amorphous SiO2 with 4.1 OH per nm², reaction W(CO)6 → W(CO)5* + CO at a full inhibitor layer of (dimethylamino)trimethylsilane (bound by SiMe3(NMe2) + H* → SiC3H9* + C2H7N; 2.8 per nm²), 1.45 nm² cell
functional: r2SCAN+rVV10
remark: not checked against measurements; an unconfirmed saddle; one patch of a glass that a learned potential made; the slab has a lower form
TS energy relative to separated reactants: 1.65 eV
E<sub>TS</sub> − E<sub>IS</sub>, with the adsorbed state as initial state (IS): 2.20 eV
shift of the transition-state energy by the inhibitor, inhibited less uninhibited surface, each at its best site: 1.07 eV